Simulation summary

Within HSE06 hybrid DFT, the La_{Hf}–N_{O} complex in HZO (Pc) (polar orthorhombic phase, Hf and Zr in alternate (001) planes, charge +1, spin 1/2, on the O site with 2 Hf and 2 Zr at a mean 2.19 Å, about C1 symmetry, nucleus: Zr with 7 O at 2.00 to 2.38 Å and 1 N at 2.15 Å, 2.15 Å from the atom with the most spin) (remark: this charge is never the stable one; the isotropic part is numerically unsure by about 3 MHz; the isotropic part lacks core polarization) is found to have a principal ⁹¹Zr hyperfine value (smallest in size) of 8.77 MHz, a principal ⁹¹Zr hyperfine value (middle in size) of 9.84 MHz and a principal ⁹¹Zr hyperfine value (largest in size) of 10.6 MHz.
Within HSE06 hybrid DFT, the Cl_{O}–Mg_{Zr} complex in baddeleyite (zirconia) (charge 0, spin 1/2, on the O site with 3 Zr at a mean 2.09 Å, about C1 symmetry, nucleus: Zr with 7 O at 2.09 to 2.21 Å and 1 Cl at 3.26 Å, 2.14 Å from the atom with the most spin) (remark: this charge is never the stable one; the isotropic part is numerically unsure by about 3 MHz; the isotropic part lacks core polarization) is found to have a principal ⁹¹Zr hyperfine value (smallest in size) of 10.6 MHz, a principal ⁹¹Zr hyperfine value (middle in size) of 11.9 MHz and a principal ⁹¹Zr hyperfine value (largest in size) of 12.7 MHz.